Simulation summary

Compound & Case & Method & NH center-of-mass kinetic energy along the surface normal at 4.62 fs [eV] & NH center-of-mass kinetic energy along the surface normal at 10.03 fs [eV] & NH center-of-mass kinetic energy along the surface normal at 16.78 fs [eV] & NH center-of-mass kinetic energy along the surface normal at 24.39 fs [eV] & NH center-of-mass kinetic energy along the surface normal at 35.98 fs [eV] & NH center-of-mass kinetic energy along the surface normal at 52.7 fs [eV] \\
\hline
β-Si3N4(0001) with 6.0 Si-H and 6.0 NH per nm² & recoil ejection of NH from the surface, kick along the outward normal to the group NH as a whole, which has 2 N-Si bonds to the surface and whose N lies 1.22 Å below the highest atom, 1.50 nm² cell at 0 K, one trajectory after a recoil of 11.21 eV & r2SCAN molecular dynamics & 9.18 & 5.74 & 3.32 & 1.95 & 1.20 & 0.43 \\